Simulation summary

crystal & theory & result \\
\hline
Pnma NiGe(001) on Pca21 CoAsS(010) & r2SCAN+rVV10 & shortest distance across 2.18 Å; interface dipole -0.502 eV \\
cubic PrCd (110)/tetragonal K$_{2}$MgH$_{4}$ (001) interface & r2SCAN+rVV10 & shortest distance across 2.34 Å; interface dipole 2.31 eV \\
Fm-3m Cu(100) on P-421m BaS3(100), fit 3 & r2SCAN+rVV10 & shortest distance across 2.21 Å; interface dipole 0.133 eV \\
cubic Cr (111)/trigonal Tm$_{2}$O$_{2}$S (0001) interface & r2SCAN+rVV10 & shortest distance across 2.00 Å; interface dipole 0.862 eV \\
hexagonal Cd (0001)/trigonal HfSe$_{2}$ (0001) interface & r2SCAN+rVV10 & shortest distance across 2.97 Å; interface dipole -1.12 eV \\
cubic Au (100)/cubic KMgH$_{3}$ (100) interface & r2SCAN+rVV10 & shortest distance across 1.72 Å \\
tetragonal TaO$_{2}$ (100)/SnSe (111) (Cmcm) interface & r2SCAN+rVV10 & shortest distance across 2.20 Å; interface dipole 0.609 eV \\
orthorhombic Ta$_{5}$B$_{6}$ (010)/monoclinic Sc$_{2}$Si$_{2}$O$_{7}$ (010) interface & r2SCAN+rVV10 & shortest distance across 2.10 Å \\
cubic HoRh (110)/monoclinic Y$_{2}$Si$_{2}$O$_{7}$ (110) interface & r2SCAN+rVV10 & shortest distance across 2.24 Å; interface dipole 0.785 eV \\
hexagonal Os (0001)/tetragonal Ca$_{4}$Bi$_{2}$O (001) interface & r2SCAN+rVV10 & shortest distance across 2.88 Å; interface dipole 2.61 eV \\
Fm-3m PbS(100) on Fd-3m Ge(100) & r2SCAN+rVV10 & shortest distance across 3.13 Å; interface dipole -0.636 eV \\
tetragonal TiAl$_{3}$ (101)/orthorhombic LaOS (110) interface & r2SCAN+rVV10 & shortest distance across 1.81 Å; interface dipole 2.03 eV \\
monoclinic MoO$_{2}$ (10$\bar{1}$)/rhombohedral Bi$_{2}$Te$_{2}$Se (0001) interface & r2SCAN+rVV10 & shortest distance across 3.16 Å; interface dipole 0.110 eV \\
Fm-3m TiN(100) on P-3m1 MgAl2C2(0001) & r2SCAN+rVV10 & shortest distance across 2.03 Å; interface dipole -0.454 eV \\
Pm-3m RuAl(110) on Fm-3m Rb2O(110), fit 4 & r2SCAN+rVV10 & shortest distance across 1.78 Å; interface dipole 4.13 eV \\
orthorhombic BaCl$_{2}$ (100)/cubic Si (111) interface & r2SCAN+rVV10 & shortest distance across 2.24 Å \\